DFT results

| formula | case | theory | remark | F binding energy relative to interstitial F 5.2 Å into a-La2O3, positive if bound, EF at midgap of a-La2O3 [eV] |
|---|---|---|---|---|
| O-deficient site (V_O) with added F close to the a-La2O3/a-SiO2 interface | in the amorphous La2O3, 6.1 Å away from interface 1 | r²SCAN | one site in one model; a nearby site is lower; a lower state of another sort isn't counted; a lower structure may be missing; includes a wider rearrangement of the stack; not checked against measurements | 0.95 |